With r2SCAN+rVV10, we obtain for an In-on-Ga substitution in CdGaNO (space group Pca2₁) (substitution level 1/8) a substitution energy E_sub of 1.38 eV.
Calculations on an In-on-Sn substitution (site 2 of 2) in Sn₃Ge₂Se₁₀ (space group P3̄m1) (substitution level 1/9) with DFT-LDA (remark: doubtful: it includes the strain energy of another functional's geometry) yield a substitution energy E_sub of 0.03 eV.
Calculations on a Ga-on-Au substitution (site 4 of 5) in Mg₃Au₁₂In (space group P4/mmm) (substitution level 1/24) with GGA-PBEsol (remark: doubtful) yield a substitution energy E_sub of 0.14 eV.
Calculations on a Si-on-Sb substitution (4-fold site) in Sr₂Ag₄BiSb₃ (space group C222) (substitution level 1/9) with PET-MAD-S 1.6 (machine-learned potential) yield a substitution energy E_sub of 0.68 eV.
With HSE, we obtain for a Ti-on-Sc substitution in Heusler ScPd₂Sn (space group Fm3̄m) (substitution level 1/8) (remark: doubtful: it includes the strain energy of another functional's geometry) a substitution energy E_sub of 1.08 eV.
Calculations on a Cs-on-Ba substitution in Ba₂HfTaO₆ (space group Fm3̄m) (substitution level 1/8) with OFR2 (remark: doubtful: it includes the strain energy of another functional's geometry) yield a substitution energy E_sub of 1.43 eV.
Calculations on an In-on-Zn substitution (next to 1 Se and 3 Te) in Zn₂SeTe (space group P3m1) (substitution level 1/18) with r²SCAN (remark: doubtful) yield a substitution energy E_sub of 1.50 eV.
With rev-vdW-DF2, we obtain for a Sc-on-Hf substitution in Hf₂Ge (space group I4/mcm) (substitution level 1/16) (remark: doubtful: it includes the strain energy of another functional's geometry) a substitution energy E_sub of 0.20 eV.